Calculated properties

Q: What does ωB97M-V/SMD//B3LYP-D4 with no outer waters give for the aqueous species Ga(C6H4O2)2(H2O)⁻ (trigonal bipyramidal, singlet, ligand bound by 4 phenolic O; ligand, in any protonation state: catecholate)?
A: The lowest Wiberg bond order from Ga to the ligand's phenolic O is 0.51, the highest Wiberg bond order from Ga to the ligand's phenolic O is 0.55 and the WBI(Ga–OH₂) is 0.34.